Calculated properties

1. LaCoSeO6 (P312), (11-22)-oriented surface, O-terminated, with 2 O beneath, from the bulk band edges: hybrid DFT (HSE06) electron affinity 2.88 eV
2. karrooite (magnesium dititanate) (Cmcm), (100)-oriented surface, MgTi2O5-terminated, with MgTi2O5 beneath, from the bulk band edges: DFT (r2SCAN) electron affinity 3.74 eV
3. CuPt2S4 (P2/m), (10-1)-oriented surface, S-terminated, with Pt2S2 beneath, from the bulk band edges: DFT (r2SCAN) electron affinity 5.71 eV
4. Sr2MnGaO5 (Ima2), (110) surface, ending in half a plane of Mn over SrO, from the bulk band edges: r²SCAN+U electron affinity 2.83 eV
5. Sr2OsH6 (Fm-3m), (110)-oriented surface, terminated by 2 H, with Sr2OsH2 beneath, from the bulk band edges: hybrid DFT (HSE06) electron affinity 1.29 eV
6. TlNO3-III (Pnma), (010) surface, ending in half a plane of Tl over O, N2O4, O, 2 Tl and O, from the bulk band edges: hybrid DFT (HSE06) electron affinity 2.35 eV
7. ordered CdSiAs0.5P1.5 (C2), (11-1)-oriented surface, P-terminated, with Cd beneath, from the bulk band edges: DFT (r2SCAN) electron affinity 3.87 eV
8. CH5B9Br5Cs (P4/nmm), (100)-oriented surface, H-terminated, with 2 Br and B beneath, from the bulk band edges: r²SCAN+rVV10 electron affinity 3.09 eV
9. C24H24Cl6Cu2N4O8 (P-1), (001)-oriented surface, terminated by a half layer of H, with H, C (out of CH), OH, C, CuO2H2 (out of CuO2H3) and O beneath, from the bulk band edges: r²SCAN+rVV10 electron affinity 4.10 eV
10. Ag3(NO3)2(N3) (Cmc21), (010) surface, ending in N over NO4, from the bulk band edges: hybrid DFT (HSE06) electron affinity 3.11 eV
11. double perovskite Sr2NdBiO6, (001)-oriented surface, O-terminated, with 2 Sr beneath, from the bulk band edges: hybrid DFT (HSE06) (remark: 4f levels left out) electron affinity 1.86 eV
12. Bi3PS3 (P2_1/m), (100)-oriented surface, S-terminated, with Bi beneath, from the bulk band edges: r²SCAN+rVV10 electron affinity 4.59 eV
13. K6Na3AlSb4 (P63/mmc), (0001) surface, ending in half a plane of K over Na3AlSb3, from the bulk band edges: hybrid DFT (HSE06) electron affinity 1.38 eV
14. NiSi3P4 (I-42m), (001) surface, ending in 2 P over 2 Si, from the bulk band edges: DFT (r2SCAN) electron affinity 4.69 eV
15. ordered InAs0.75P0.25 (P-43m), (110)-oriented surface, In2AsP-terminated, with In2As2 beneath, from the bulk band edges: r²SCAN+rVV10 electron affinity 4.81 eV
16. calcium monophosphide (P-62m), (11-20)-oriented surface, Ca-terminated, with 2 Ca and 6 P beneath, from the bulk band edges: hybrid DFT (HSE06) (remark: The ionisation energy lies outside the usual range, so it may be wrong) electron affinity 0.90 eV
17. β-silver gallium oxide, (110)-oriented surface, Ag-terminated, with Ag and O beneath, from the bulk band edges: hybrid DFT (HSE06) electron affinity 4.51 eV
18. PdGeF6 (R-3), (01-12) surface, ending in F over 2 F, from the bulk band edges: DFT (r2SCAN) electron affinity 6.49 eV
19. Na3NbS4 (Fdd2), (100)-oriented surface, S-terminated, with a half layer of S and S beneath, from the bulk band edges: hybrid DFT (HSE06) electron affinity 3.74 eV
20. RbK2TbV2O8 (P-3m1), (0001)-oriented surface, terminated by a half layer of Rb, with O beneath, from the bulk band edges: DFT (r2SCAN) (remark: 4f levels left out) electron affinity 2.44 eV
21. calcium hafnium sulfide (Pnma), (010)-oriented surface, S-terminated, with Hf beneath, from the bulk band edges: hybrid DFT (HSE06) electron affinity 4.46 eV
22. Ca3Ti2O7 (I4/mmm), (001)-oriented surface, O-terminated, with Ca beneath, from the bulk band edges: hybrid DFT (HSE06) electron affinity 2.09 eV
23. sodium copper trifluoride (P2_1/c), (111)-oriented surface, terminated by 2 F, with F beneath, from the bulk band edges: DFT (r2SCAN) electron affinity 5.30 eV
24. gadolinium niobate (C2/c), (010)-oriented surface, terminated by 2 O, with Gd beneath, from the bulk band edges: DFT (r2SCAN) electron affinity 3.42 eV